Mo2S8TaV (P-6m2), neutral S_i center, 36 atoms/cell
functional: HSE06+D3(BJ)
remark: doubtful: the cells may differ in a second way, such as a distortion that only some of them made, so their differences needn't come from the stated change
net spin magnetisation per cell: 5.719 μ_B
maximum spin magnetic moment on a single atom: 1.159 μ_B

MgYGaS4 (Imma), neutral Mg-on-Ga antisite, 28-atom cell
functional: vdW-DF2
remark: doubtful
net spin magnetisation per cell: 0.147 μ_B
maximum spin magnetic moment on a single atom: 0.018 μ_B

CdO2Zn (Cm), neutral V_Cd center (site 2 of 4), 32 atoms/cell
functional: DFT (r2SCAN)
net spin magnetisation per cell: 1.969 μ_B
maximum spin magnetic moment on a single atom: 0.436 μ_B

Ge2SSnTe2 (P3m1), neutral V_S center, 24 atoms/cell
functional: DFT (r2SCAN)
net spin magnetisation per cell: 0.003 μ_B
maximum spin magnetic moment on a single atom: 0.000 μ_B

AlAsGa4Sb4 (Imm2), neutral Al_Sb center (site 1 of 4), 30 atoms/cell
functional: DFT (r2SCAN)
remark: doubtful: the moment doesn't fit the electron count, so bands are partly filled on this k-mesh
net spin magnetisation per cell: 0.630 μ_B
maximum spin magnetic moment on a single atom: 0.088 μ_B

Ni2PdPt (P4/mmm), neutral V_Pd center, 32 atoms/cell
functional: DFT (PBEsol)
remark: doubtful
net spin magnetisation per cell: 16.58 μ_B

CaCrF5 (C2/c), Lu substituting for Ca, 1 in 4
functional: r2SCAN+rVV10
net spin magnetisation per cell: 13 μ_B
maximum spin magnetic moment on a single atom: 2.625 μ_B

zinc blende AlP (F-43m), Ir_Al center, substituted fraction x = 1/27
functional: r2SCAN+D3(BJ)-ATM
remark: doubtful
net spin magnetisation per cell: 0.250 μ_B
maximum spin magnetic moment on a single atom: 0.080 μ_B

Pd7Ru (Fm-3m), Mn_Ru center, substituted fraction x = 1/4
functional: PBEsol+SOC
remark: doubtful
net spin magnetisation per cell: 1.024 μ_B

AgCs2S4V (Fddd), Sn_V center, with 25% tin
functional: DFT (LDA)
remark: doubtful
net spin magnetisation per cell: 0.969 μ_B

Cu3S2Te2V (Cmm2), neutral antisite vanadium on the Te sublattice, 32 atoms/cell
functional: DFT (r2SCAN)
net spin magnetisation per cell: 5 μ_B
maximum spin magnetic moment on a single atom: 3.108 μ_B

O8V2Zn3 (Cmce), Ge_V center, substituted fraction x = 1/4
functional: DFT (r2SCAN)
net spin magnetisation per cell: 0.946 μ_B
maximum spin magnetic moment on a single atom: 0.131 μ_B